crystal & space group & case & theory & remark & result \\
\hline
ScAgGe & P-6m2 & (11-20) surface, 8.6 Å film & r2SCAN+SOC & - & density of electronic states g(E) within roughly 0.2 eV on either side of the Fermi level 0.503 states/eV per atom \\
Mn$_{2}$Rh$_{3}$Sb & #164 & - & PBEsol & - & density of electronic states g(E) within roughly 0.2 eV on either side of the Fermi level 0.615 states/eV per atom; spin polarization P close to the Fermi level -3.40 %; max. atomic spin moment m$_{s}$ 3.804 Bohr magnetons \\
Ti$_{5}$Ni$_{6}$Al & #71 & (001) surface, 6.0 Å slab & PBEsol & - & density of electronic states g(E) within roughly 0.2 eV on either side of the Fermi level 0.956 states/eV per atom \\
HfAu5 & C2/m & (100) surface, 8.8 Å film & r2SCAN+SOC & - & density of electronic states g(E) within roughly 0.2 eV on either side of the Fermi level 0.456 states/eV per atom \\
La$_{2}$Rh$_{2}$Pd & #71 & - & r2SCAN+SOC & - & density of electronic states g(E) within roughly 0.2 eV on either side of the Fermi level 0.409 states/eV per atom \\
CuIn3 & P21/m & (010) surface, 15.8 Å film & HSE06 & - & density of electronic states g(E) within roughly 0.2 eV on either side of the Fermi level 0.331 states/eV per atom \\
Ru$_{2}$Ir & #164 & (10$\bar{1}$0) surface, 7.0 Å slab & v2-sregTM & - & density of electronic states g(E) within roughly 0.2 eV on either side of the Fermi level 1.270 states/eV per atom \\
Zr$_{2}$CrZn & #123 & (110) surface, 4.6 Å slab & r2SCAN+rVV10 & - & density of electronic states g(E) within roughly 0.2 eV on either side of the Fermi level 0.758 states/eV per atom; spin polarization P close to the Fermi level -11.50 %; max. atomic spin moment m$_{s}$ 3.300 Bohr magnetons \\
MnAl & - & (100) film, ≈8-Å-thick layer with the outermost Al substituted by In, indices in the ordered crystal's lattice basis & MS-PBEl & - & density of electronic states g(E) within roughly 0.2 eV on either side of the Fermi level 0.753 states/eV per atom; spin polarization P close to the Fermi level -38.98 %; max. atomic spin moment m$_{s}$ 2.977 Bohr magnetons \\
ScHfIr$_{2}$ & #139 & - & HSE06 & - & density of electronic states g(E) within roughly 0.2 eV on either side of the Fermi level 0.279 states/eV per atom; mean Fermi speed 7.455 10⁵ m/s \\
HfTiMo2N4 & C2/m & (010) surface, 5.8 Å film & LDA & - & density of electronic states g(E) within roughly 0.2 eV on either side of the Fermi level 0.432 states/eV per atom \\
Sc$_{3}$NiZn$_{2}$ & #65 & (010) surface, 13.7 Å slab & r²SCAN & doubtful & density of electronic states g(E) within roughly 0.2 eV on either side of the Fermi level 0.704 states/eV per atom \\